[r2SCAN] MoRuAu2O6 in C2, monoclinic: E_form = -1.0 eV/atom
[r2SCAN+rVV10] Hg3As4O12I2 in P-1, triclinic, (001) facet: ionisation energy = 6.8 eV
[r2SCAN] ScSi3 in Pmma: atomic volume = 19 Å^3/atom
[r2SCAN] AlPO4 (aluminum phosphate) in P2, monoclinic, (10-1) facet: γ_surf = 0.7 J/m²
[r2SCAN+rVV10] ErZrSbO5 in Pca21: D_calc = 6.15 g cm⁻³, energy relative to competing phases = 117 meV atom⁻¹
[r2SCAN] Al3MnTi4 in P4/mmm, tetragonal, spin polarization neglected: calculated electronic band gap = 0.0 eV
[r2SCAN+rVV10] LaGeO2(PO4) in Pc: E_form = -2.8 eV/atom
[derived from r2SCAN and from the RPA on formation and cohesion (on r2SCAN's orbitals)] IrB in I41md: absolute difference between the RPA and DFT formation energies = 0.05 eV/atom
[r2SCAN] Cu4SrO3 in Pmmm, orthorhombic: E_form = -1.1 eV/atom
[r2SCAN] PbRuLa3 in P6_3/mmc, hexagonal: calculated electronic band gap = 0.0 eV
[r2SCAN+rVV10] Rb3SeS2 in Pbam: total magnetic moment per atom = 0.0 μ_B/atom
[r2SCAN] HgCu2O3 in C2/c, monoclinic: E_form = -0.6 eV/atom
[r2SCAN] Ti3BO in R-3m: D_calc = 4.84 g cm⁻³, energy relative to competing phases = 58 meV atom⁻¹, cohesive energy Ec = 6.11 eV/atom, density of states at the Fermi energy = 0.65 per eV per atom
[r2SCAN+U] V2SiO4 in Pmma: total magnetic moment per atom = 0.0 μ_B/atom
[r2SCAN] ZnAu in P2_13, cubic: D_calc = 13.72 g cm⁻³, cohesive energy Ec = 2.68 eV/atom, density of states at the Fermi energy = 0.268 per eV per atom
[r2SCAN+rVV10] CdScCeH7 in Pm, monoclinic (remark: the magnetic order is undecided): highest magnetic moment on any atom = 1.00 Bohr magnetons, saturation magnetization = 0.15 T, unsigned degree of spin polarisation at EF = 55 %